DFT results

Task: estimate the r2SCAN+U+rVV10 result for orthorhombic manganese selenite (MnSeO3) (#62).
Answer: largest altermagnetic band splitting 0.10 eV, average altermagnetic spin splitting 0.011 eV and altermagnetic (AM) stabilisation energy ΔE = min(E_non-AM) − min(EAM) 3.0 meV per magnetic atom

Q: What does r2SCAN+U give for orthorhombic nickel selenate (NiSeO4) (#63)?
A: The largest altermagnetic band splitting is 0.14 eV, the average altermagnetic spin splitting is 0.022 eV and the altermagnetic (AM) stabilisation energy ΔE = min(E_non-AM) − min(EAM) is 1.9 meV per magnetic atom.

Q: What does r2SCAN meta-GGA give for PbCuO2 (Imma)?
A: The largest altermagnetic band splitting is 0.21 eV, the average altermagnetic spin splitting is 0.040 eV and the altermagnetic (AM) stabilisation energy ΔE = min(E_non-AM) − min(EAM) is 13.9 meV per magnetic atom.

Task: estimate the r2SCAN meta-GGA result for Sr4Cu3MnO9 (Pm-3n).
Answer: largest altermagnetic band splitting 0.10 eV